## cubic scandium oxide (Ia3̄), interstitial P (Pᵢ)
DD-RSH-CAM results
closest phosphorus–oxygen distance, charge state +5: 1.51 Å
closest phosphorus–oxygen distance, charge state +3: 1.59 Å
closest phosphorus–oxygen distance, charge state +1: 1.69 Å
closest phosphorus–oxygen distance, charge state -1: 1.64 Å

## indium gallium zinc oxide (R3m), P-on-In substitution (PIn)
HSE06 results
closest phosphorus–oxygen distance, charge state +2: 1.77 Å
off-centre displacement of the P atom at charge +2: 0.01 Å